Calculated properties

Compound  Space group  Functional  Average Bi vibrational frequency ωav [cm-1]  Average S vibrational frequency ωav [cm-1]
Bi2S3  R-3c  r²SCAN+rVV10  71  185